Computed values

Q: What does r2SCAN on HSE06 geometries give for an Al-on-Hf substitution paired with a W-on-Hf substitution in m-HfO2 (charge -1, spin 1, about C1 symmetry, nucleus: Al with 6 O at 1.85 to 2.12 Å, part of the defect, 3.35 Å from the atom with the most spin) (remark: the sign means little, as η is near 1)?
A: The quadrupole coupling eQVzz/h of ²⁷Al is 2.41 MHz.

Task: estimate the r2SCAN ΔSCF on r2SCAN+rVV10 geometries result for a C atom (in a molecule with no bond to the surface; bonded to O and Co; one of 6 alike) of intact adsorbed dicobalt hexacarbonyl tert-butylacetylene on amorphous SiO2 bearing 4.1 OH groups per square nanometer (coverage 0.69 × 10¹⁴ cm⁻²) (remark: not checked against measurements; one small patch, and a learned potential made the glass; the surface is metastable, as it has a lower form; less sure, as electrons probably drifted into a level that the hole pulls down).
Answer: core-level C 1s binding-energy shift (relative to C bonded to O and Co in gaseous CCTBA, a mean over 6 such atoms) -0.55 eV and final-state (screening) part of the C 1s shift (relative to C bonded to O and Co in gaseous CCTBA, a mean over 6 such atoms) -0.57 eV

Task: estimate the HSE06 at r2SCAN's lattice result for a Mg-on-Si substitution paired with a P-on-Si substitution in 4H-SiC [P63mc] (4H polytype, charge +1, C1 symmetry, atom: the defect's P, with 4 C as neighbours).
Answer: single-atom (Einstein) wavenumber (stiffest axis, with all other atoms held) 569 cm-1

Task: estimate the r2SCAN on HSE06 geometries result for an Al-on-Sn substitution paired with an In-on-Sn substitution in rutile SnO2 [P42/mnm] (charge -1, spin 1/2, about Cs symmetry, nucleus: Sn with 6 O at 2.02 to 2.11 Å, 3.72 Å from the atom with the most spin).
Answer: net spin on the atom (in its Voronoi cell) -0.001 electrons

Q: What does HSE06 on r2SCAN geometries give for an O atom (bonded to 3 Ga; 3.20 Å from the defect) at an O vacancy (charge +2; the missing O was bonded to 1 In, 1 Ga and 1 Zn; nearest metals Zn at 2.2 Å, In at 2.4 Å, Ga at 2.7 Å, Ga at 3.2 Å and Ga at 3.8 Å) in amorphous mixed oxide of indium, gallium and zinc in the atomic proportions 1:4:1 (remark: such values missed their lab check; a learned potential made the glass)?
A: The quadrupole coupling C_Q of ¹⁷O is 6.35 MHz.

Task: estimate the ωB97M-V//ωB97X-D3(BJ) result for the gas-phase dissociation GaCl2(NMe2)⁺ → GaCl2 + NMe2⁺ (rearranged) (remark: not checked against measurements).
Answer: dissociation energy at 0 K 0.53 eV

Task: estimate the rev-vdW-DF2 result for the saddle point for H migration into the Al-terminated (100) surface of NiAl (H overlayer of 10.6 nm⁻² (7/cell), least-bound adatom between its lowest-energy sites at depth ≤ 2.15 Å and at 2.15–4.3 Å, the rest remaining on the surface).
Answer: height of H above the clean surface's top atoms -5.29 Å, distance from H to the nearest Ni 1.55 Å, distance from H to the nearest Al 1.76 Å, distance from H to the nearest other H of the layer 6.77 Å and Bader charge of H -0.64 e

Task: estimate the r2SCAN+rVV10//rev-vdW-DF2 result for CH3CH2I(ads) → CH2CH2I(ads) + H(ads) on Ru(0001) at a CH2CHCH2 precoverage of 2.9 nm⁻² (A = 1.02 nm²) (remark: the same calculation in rev-vdW-DF2 missed its lab check on clean surfaces' barriers; the clean surface's value is doubtful).
Answer: energy of the transition state less that on the clean surface, both relative to the gas 1.08 eV

Q: What does HISS give for a vacant Si site near the interface of SiO2 on 4H-SiC(1-100) (2.8 Å inside the 4H-SiC as measured from interface 1, site with 4 bonds to C) (remark: one site in one model; a metastable level in HSE06; the defect moves or rebonds away from this site; the same calculation in HSE06 missed its lab check)?
A: The transition level above valence band of 4H-SiC (+1/0) is 2.38 eV and the transition level above valence band of 4H-SiC (0/-1) is 1.85 eV.

Task: estimate the PBEsol on r2SCAN geometries result for substitutional Cu in Al [Fm-3m] (remark: not checked against measurements).
Answer: solution energy (against bulk Cu) -0.15 eV

Q: What does optB88-vdW on rev-vdW-DF2 geometries give for an ordered monolayer of the phosphonic acid C7H9O3P (R-PO(OH)2 → RPO3H* + ½ H2, R = benzyl) on bare Co(0001) (4.76 molecules per nm², 2 per cell) (remark: not checked against measurements; uncertain by about 0.2 μB)?
A: The change in the ferromagnetic slab's spin moment on coating is -0.1 μB per molecule.

Q: What does r²SCAN give for cleavage through a sheet of Cd on Rh sites in the (111) plane of Rh [Fm-3m] (Cd coverage 4.0 atoms nm⁻² or 1 per 4 primitive 1×1 cells, no net cell charge, cleavage through a 2.19 Å interlayer gap, Cd on the relaxed free surface after separation) (remark: r2SCAN probably overstates the clean faces' magnetism)?
A: The Bader charge of Cd is 0.41 e, the shortest Cd-Rh distance is 2.754 Å and the height of Cd above the outermost host atom is 0.60 Å.